NaLi$_2$AsI$_6$ in R3, No. 146; r2SCAN+rVV10; cell volume per atom: 32.5 Å^3/atom
Sc$_3$TaN$_4$ in Cmmm, No. 65; DFT-r2SCAN; Sc 3d electron count per atom (filled states): 1.5; centroid of the occupied Sc 3d PDOS (E$_F$ = 0): -4.25 eV; Ta 5d electron count per atom (filled states): 3.0; centroid of the occupied Ta 5d PDOS (E$_F$ = 0): -4.76 eV; N 2p electron count per atom (filled states): 4.2; centroid of the occupied N 2p PDOS (E$_F$ = 0): -4.90 eV
CaLa$_2$Ag$_2$Al$_7$ in R$\bar{3}$m, No. 166; DFT-r2SCAN; Al 3p electron count per atom (filled states): 2.3; centroid of the occupied Al 3p PDOS (E$_F$ = 0): -2.88 eV
Nb$_2$NiGa$_3$ in P6$_3$/mmc, No. 194; DFT-r2SCAN; shortest Ni–Ga distance: 2.45 angstrom; closest Nb–Nb contact distance: 2.82 angstrom